Calculations on GeO$_2$(110) (C222$_1$) (4.4 Å film) with PBEsol yield an electron affinity of 4.83 eV.